- SiO2/Si(001) (model 2), Si dangling bond (backed by three Si, a centre of the Pb family) near the interface, 1.2 Å into the Si from interface 2, total charge 0, reaction: Si-H + NH3 → Si-NH2 + H2: RPBE + transition-state theory with a kT/h prefactor (remark: one path at one site in one model; the bonds that change differ from those named; not checked against measurements) log10 of the zero-point-corrected forward rate per second (at 125 °C) -7.7, log10 of the zero-point-corrected forward rate per second (at 400 °C) 1.0
- near-interface Si-O bond (regular, non-defective) in SiO2 on polar-face GaN, 1.4 Å into the amorphous SiO2 from interface 2, the N face, (000-1), of GaN against SiO2, total charge 0, reaction: Si-O + H2 → Si-H + H-O: r2SCAN+rVV10 + transition-state theory with a kT/h prefactor (remark: one path at one site in one model; the bonds that change differ from those named; may include a change elsewhere in the stack; not checked against measurements) log10 of the zero-point-corrected forward rate per second (at 125 °C) -26.3, log10 of the zero-point-corrected forward rate per second (at 400 °C) -10.0, log10 of the zero-point-corrected reverse rate per second (at 125 °C) -1.4, log10 of the zero-point-corrected reverse rate per second (at 400 °C) 4.7